Simulation summary

According to LAK on r2SCAN geometries, an O atom (bonded to 1 In and 3 Zn; 2.86 Å from the defect) at an O vacancy holding one H (charge +1; as H on metal; the missing O was bonded to 2 In and 2 Zn; nearest metals Zn at 2.0 Å, Zn at 2.0 Å, In at 2.1 Å, Zn at 3.2 Å and Ga at 3.3 Å) in a-InGaZnO$_{4}$ (cooling rate 270 K/ps) (remark: such values missed their lab check; a learned potential made the glass; includes a lasting rearrangement of the glass) has a ¹⁷O quadrupole coupling C_Q (eQV_zz/h) of -3.51 MHz.
According to LAK on r2SCAN geometries, an O atom (bonded to 1 In, 2 Ga and 1 Zn; 2.88 Å from the defect) at an O vacancy (charge +2; the missing O was bonded to 3 Ga; nearest metals Ga at 2.5 Å, Ga at 2.7 Å, Ga at 3.3 Å, Zn at 3.3 Å and Zn at 3.4 Å) in amorphous indium gallium zinc oxide with an atomic ratio of In:Ga:Zn = 1:2:1 (remark: such values missed their lab check; a learned potential made the glass; includes a lasting rearrangement of the glass; the sign means little, as η is near 1) has a ¹⁷O quadrupole coupling C_Q (eQV_zz/h) of -3.08 MHz.
At the DFT-r2SCAN level, an O atom (bonded to 4 Zn at 1.94 to 2.02 Å) in amorphous indium gallium zinc oxide with an atomic ratio of In:Ga:Zn = 1:3:6 (undefected host, quenched structure no. 4) (remark: such values missed their lab check; a learned potential made the glass) shows a ¹⁷O quadrupole coupling C_Q (eQV_zz/h) of -2.21 MHz and a quadrupole asymmetry parameter η of 0.74.
According to HSE06 on r2SCAN geometries, an O atom (bonded to 3 In and 1 Ga; 3.63 Å from the defect) at interstitial H (charge +1; as a hydroxyl; nearest metals In at 2.5 Å, In at 2.6 Å, In at 2.8 Å, In at 2.9 Å and In at 2.9 Å) in a-In-Ga-O (cation ratio In:Ga = 3:1) (remark: such values missed their lab check; a learned potential made the glass) has a ¹⁷O quadrupole coupling C_Q (eQV_zz/h) of 4.06 MHz.
According to LAK on r2SCAN geometries, an O atom (bonded to 1 In and 4 Zn at 1.99 to 2.31 Å) in a-In-Zn-O (cation ratio In:Zn = 1:3) (undefected host, quenched structure no. 3) (remark: such values missed their lab check; a learned potential made the glass) has a ¹⁷O quadrupole coupling C_Q (eQV_zz/h) of -1.18 MHz.
According to LAK on r2SCAN geometries, an O atom (bonded to 2 In and 1 Ga; 3.31 Å from the defect) at an O vacancy holding one H (charge +1; as H on metal; the missing O was bonded to 2 In and 2 Ga; nearest metals Ga at 1.8 Å, Ga at 2.1 Å, In at 2.5 Å, In at 2.5 Å and Zn at 3.2 Å) in amorphous indium gallium zinc oxide with an atomic ratio of In:Ga:Zn = 4:2:3 (remark: such values missed their lab check; a learned potential made the glass) has a ¹⁷O quadrupole coupling C_Q (eQV_zz/h) of 4.72 MHz.
At the HSE06 on r2SCAN geometries level, an O atom (bonded to 2 In and 2 Zn; 2.99 Å from the defect) at interstitial H (charge -1; as H on metal; nearest metals In at 1.8 Å, In at 2.1 Å, Zn at 2.2 Å, Zn at 2.8 Å and Ga at 3.0 Å) in amorphous indium gallium zinc oxide with an atomic ratio of In:Ga:Zn = 4:1:1 (remark: such values missed their lab check; a learned potential made the glass; the structure isn't a minimum in HSE06; usually not the lowest form at this charge) shows a ¹⁷O quadrupole coupling C_Q (eQV_zz/h) of -2.37 MHz.
At the HSE06 on r2SCAN geometries level, an O atom (bonded to 2 In and 2 Zn at 1.96 to 2.24 Å) in a-In-Zn-O (cation ratio In:Zn = 2:1) (undefected host, quenched structure no. 2) (remark: such values missed their lab check; a learned potential made the glass) shows a ¹⁷O quadrupole coupling C_Q (eQV_zz/h) of -3.31 MHz.
At the LAK on r2SCAN geometries level, an O atom (bonded to 2 In, 1 Ga and 1 Zn at 2.02 to 2.22 Å) in amorphous indium gallium zinc oxide with an atomic ratio of In:Ga:Zn = 5:1:6 (undefected host, quenched structure no. 1) (remark: such values missed their lab check; a learned potential made the glass) shows a ¹⁷O quadrupole coupling C_Q (eQV_zz/h) of -2.06 MHz.
According to HSE06 on r2SCAN geometries, an O atom (bonded to 2 In and 2 Zn; 2.64 Å from the defect) at an O vacancy holding one H (charge +1; as H on metal; the missing O was bonded to 2 In, 1 Ga and 1 Zn; nearest metals In at 2.1 Å, Zn at 2.2 Å, In at 2.2 Å, Ga at 2.5 Å and Zn at 3.0 Å) in amorphous indium gallium zinc oxide with an atomic ratio of In:Ga:Zn = 2:1:1 (remark: such values missed their lab check; a learned potential made the glass) has a ¹⁷O quadrupole coupling C_Q (eQV_zz/h) of -1.28 MHz.
At the DFT-r2SCAN level, an O atom (bonded to 4 In; 3.28 Å from the defect) at an O vacancy holding one H (charge +1; as H on metal; the missing O was bonded to 3 In; nearest metals In at 1.6 Å, In at 2.2 Å, In at 2.4 Å, In at 3.1 Å and In at 3.8 Å) in amorphous In2O3 (remark: such values missed their lab check; a learned potential made the glass; includes a lasting rearrangement of the glass) shows a ¹⁷O quadrupole coupling C_Q (eQV_zz/h) of -2.47 MHz and a quadrupole asymmetry parameter η of 0.75.
At the HSE06 on r2SCAN geometries level, an O atom (neighbours Ga at 1.89 Å (which has 4 O), Zn at 1.97 Å (5 O), Zn at 2.06 Å (4 O), In at 2.63 Å (6 O); 2.02 Å from the defect) at an O vacancy (charge +2; the missing O was bonded to 2 In and 2 Zn; nearest metals Zn at 2.0 Å, In at 2.4 Å, In at 2.4 Å, Zn at 3.0 Å and Ga at 3.4 Å) in amorphous indium gallium zinc oxide with an atomic ratio of In:Ga:Zn = 1:1:2 (remark: such values missed their lab check; a learned potential made the glass; includes a lasting rearrangement of the glass) shows a ¹⁷O quadrupole coupling C_Q (eQV_zz/h) of -3.62 MHz and a quadrupole asymmetry parameter η of 0.35.
At the LAK on r2SCAN geometries level, an O atom (bonded to 3 Ga; 2.85 Å from the defect) at interstitial H (charge +1; as a hydroxyl; nearest metals Ga at 2.4 Å, Ga at 2.6 Å, Zn at 2.6 Å, Zn at 2.6 Å and Zn at 2.6 Å) in a-Ga-Zn-O (cation ratio Ga:Zn = 1:1) (remark: such values missed their lab check; a learned potential made the glass; includes a lasting rearrangement of the glass) shows a ¹⁷O quadrupole coupling C_Q (eQV_zz/h) of 5.12 MHz.
According to DFT-r2SCAN, an O atom (bonded to 3 In and 1 Zn; 2.78 Å from the defect) at an O vacancy (charge +2; the missing O was bonded to 3 In and 1 Zn; nearest metals Zn at 2.1 Å, In at 2.2 Å, In at 2.3 Å, In at 2.3 Å and Ga at 3.4 Å) in amorphous indium gallium zinc oxide with an atomic ratio of In:Ga:Zn = 10:1:1 (remark: such values missed their lab check; a learned potential made the glass) has a ¹⁷O quadrupole coupling C_Q (eQV_zz/h) of 3.36 MHz and a quadrupole asymmetry parameter η of 0.38.